Q: What does DFT-PBEsol give for Ca3VS4 in Pm-3m?
A: The compression modulus is 68 GPa.